zircon-type holmium vanadate by r2SCAN => formation energy per atom -3.32 eV per atom
Ba$_5$Ge$_2$N$_6$ (space group C2/c, #15) by HSE06 => formation energy per atom -0.55 eV per atom